We ran WC on a (001)-oriented surface of BaMgS2 [Pmmn] (d_slab = 9.4 Å) and found that its ionization energy is 4.39 eV.

We ran rev-vdW-DF2 on a sheet of HfZrS4 [C2/c] (1 layer) and found that its ionization energy is 6.64 eV.

We ran SG4 on an isolated sheet of HfSn4S9Se [Cm] (1L) and found that its ionization energy is 6.07 eV.

When a (100)-oriented surface of SnGe4 [I41/a] (9.2 Å layer with hydrogen surface passivation) is calculated with DFT (LDA), the ionization energy is 4.52 eV.

We ran MS0 on the (11-20) surface of NaLi2LaP2 [P-3m1] (10.7 Å film) and found that its ionization energy is 3.91 eV.

We ran TASK on a (110)-oriented surface of Mg3MoN4 [C2/m] (d_slab = 11.2 Å) and found that its ionization energy is 4.19 eV.

We ran DFT-r2SCAN on the (110) surface of half-Heusler ScNiSb [F-43m] (10.7 Å film) and found that its ionization energy is 3.89 eV.

We ran r²SCAN+rVV10 on the (10-10) surface of LaScNiP2 [P63mc] (3.5 Å film) and found that its ionization energy is 2.77 eV.

When a (11-20)-oriented surface of LaLuO3 [P3m1] (d_slab = 7.5 Å) is calculated with AM05, the ionization energy is 3.92 eV.

We ran MGGAC on a (100)-oriented surface of InAl4N5 [I-4] (d_slab = 14.2 Å) and found that its ionization energy is 6.17 eV.

When a (11-20)-oriented surface of Cd3STe2 [P3m1] (d_slab = 6.6 Å) is calculated with DFT-HSE06, the ionization energy is 5.95 eV.

When a (11-20)-oriented surface of BaMgAsH [P3m1] (d_slab = 6.8 Å) is calculated with TASK, the ionization energy is 3.98 eV.

When a (010) film of TlF (about 9 Å thick) is calculated with DFT-PBEsol, the ionization energy is 5.53 eV.

When a (100)-oriented surface of Sr5N2S2 [C2/m] (d_slab = 11.3 Å) is calculated with DFT-HSE06, the ionization energy is 3.59 eV.

We ran DFT-r2SCAN on a (11-20)-oriented surface of ThCu2P2 [P-3m1] (d_slab = 4.0 Å) and found that its ionization energy is 3.37 eV.

When a (100)-oriented surface of In2AlAs2Sb [I-4m2] (d_slab = 6.5 Å) is calculated with DFT-r2SCAN, the ionization energy is 4.87 eV.